With HSE, we obtain for a neutral Ni vacancy (site 1 of 5) in FePt3Ni8 in P2/m (24-atom cell) a density of electronic states g(E) within roughly 0.4 eV on either side of the Fermi level of 0.369 states/eV per atom, a spin polarisation near the Fermi level of -44.96 %, a net spin magnetisation per cell of 22.99 Bohr magnetons and a maximum local spin moment of 3.609 Bohr magnetons. Calculations on a neutral Sc antisite on the Pt site (next to 12 Pt) in ScPt₇ in Fm3̄m, #225 (32-site supercell) with DFT-LDA yield a density of electronic states g(E) within roughly 0.4 eV on either side of the Fermi level of 0.953 states/eV per atom. Calculations on a neutral Ti-site vacancy in TiTaNb₃ in P1̄, #2 (30-site supercell) with r²SCAN yield a density of electronic states g(E) within roughly 0.4 eV on either side of the Fermi level of 1.334 states/eV per atom. With mBEEF, we obtain for a neutral In antisite on the La site (next to 2 In and 10 La) in La₇In in Fm3̄m, #225 (32-site supercell) a density of electronic states g(E) within roughly 0.4 eV on either side of the Fermi level of 1.393 states/eV per atom.